DFT results

With DFT-PBEsol, we obtain for hexagonal Zn2ScTe3H (P-6m2) (on the lattice of ScZn2Te3F) a DOS within ~0.2 eV of EF of 0.154 states/eV per atom.
Calculations on tetragonal Ru2TaTi (P4/mmm) with MACE-MPA-0 (machine-learned potential) yield an elastic stiffness c44 of 66.96 GPa.